## Cl solute at the Σ9(221)[11̄0] STGB in bcc W, 0.90 nm² per solute atom
DFT-r2SCAN results
remark: not checked against measurements
free-surface segregation energy from a substitutional site in bulk W (negative if bound) (solute left where the cleavage finds it): -7.26 eV